First-principles data

r²SCAN+rVV10 predicts that strontium tin nitride (Sr$_2$Sn$_2$N) in P2$_1$/m, No. 11 has a CIELAB lightness L* of 68, a CIELAB red-green coordinate a* of 1, a b* value of -3 and a C*$_{ab}$ of 4.

r²SCAN+rVV10 gives cesium rubidium sodium iodide (CsRbNaI$_3$) in P2$_1$/m, No. 11 a shortest Na–I bond length of 3.10 Å, a shortest Rb–I bond length of 3.63 Å and a shortest Cs–I bond length of 3.83 Å.

r²SCAN+U+rVV10 predicts that MoAs2O7 in P21/c has an EFG tensor eigenvalue V$_{zz}$ for Mo of -9.36 ×10²¹ V/m², an EFG asymmetry parameter η at the Mo site of 0.19, a size of the Mo NMR quadrupolar coupling C$_Q$ of 4.98 MHz and a highest ν$_{NQR}$(Mo) of 1.48 MHz.

r²SCAN predicts that Sr2Ni16Ga in R3m has an EFG tensor eigenvalue V$_{zz}$ for Ga of 0.35 ×10²¹ V/m², an EFG asymmetry parameter η at the Ga site of 0.00, a size of the Ga NMR quadrupolar coupling C$_Q$ of 1.46 MHz and a highest ν$_{NQR}$(Ga) of 0.732 MHz.

r²SCAN predicts that the Ba-Cu-In-Sn compound BaCuInSn$_2$ in Imm2, No. 44 has a C$_{44}$ of 31.1 GPa, a C$_{55}$ of 36.7 GPa and a C$_{66}$ of 31.0 GPa.

r²SCAN gives the Ag-Ga compound Ag$_3$Ga$_5$ in Imm2, No. 44 a real part ε$_1$ of the complex permittivity for 633 nm light of -32 and an imaginary permittivity ε″ at 633 nm of 23.

r²SCAN+rVV10 gives potassium gold oxide (K$_8$Au$_2$O$_3$) in C2/m, No. 12 a ⟨V$_{Bader}$⟩(K) of 23.7 Å^3, a ⟨V$_{Bader}$⟩(Au) of 56.6 Å^3 and a ⟨V$_{Bader}$⟩(O) of 23.6 Å^3.

r²SCAN+rVV10 predicts that lanthanum yttrium telluride (LaY$_3$Te$_4$) in Cmmm, No. 65 has an E$_{form}$ of -1.6 eV per atom.

r²SCAN+rVV10 gives Na$_4$Sr$_2$GeP$_4$ in Cc, No. 9 a shortest Ge–P bond length of 2.34 Å, a shortest Na–P bond length of 2.85 Å and a shortest Sr–P bond length of 3.05 Å.

r²SCAN+rVV10 predicts that the Mg-In-Bi compound MgIn$_3$Bi$_2$ in I4$_1$/amd, No. 141 has an unscreened plasma frequency of 4.47 eV, a r.m.s. Fermi speed of 7.29 ×10⁵ m/s, a λ × ρ$_0$ of 19.3 ×10⁻¹⁶ Ω m², a minimum plasma energy ħω_p of 3.75 eV, a maximum Drude plasma frequency of 4.79 eV and a ρ$_{0λ}$ along the best axis of 16.7 ×10⁻¹⁶ Ω m².

r²SCAN+U predicts that MgMnSiO$_5$ in P-1, No. 2 has an electron mass 16° off the c-axis of 6.3 m₀, an electron effective mass in a direction tilted 7 degrees from the a axis of 9.8 m₀ and an effective electron mass at 11° to the b* axis of 15 m₀.

HSE predicts that palladium platinum antimonide (Pd$_3$PtSb$_2$) in Cmc2$_1$, No. 36 has a bandgap calculated with spin–orbit coupling (SOC) of 0.00 eV.